{"formula": "NaScAsPO₇", "sg": "P1", "xc": "BEEF-vdW", "remark": "doubtful: it includes the strain energy of another functional's geometry", "ΔE_mix vs. C2 NaScAs₂O₇ and C2 NaScP₂O₇ [meV atom⁻¹]": 2.936}